[r2SCAN+DMFT at 600 K with no U on the anions] pyrochlore Lu2V2O7 (Fd-3m): photon energy at which an insulator's absorption reaches 5 per μm by DMFT = 2.8 eV, solar absorptance of a 200 nm film by DMFT = 33 %, absorption coefficient at 633 nm by DMFT = 1.2 per μm, reflectance at 633 nm by DMFT = 18 %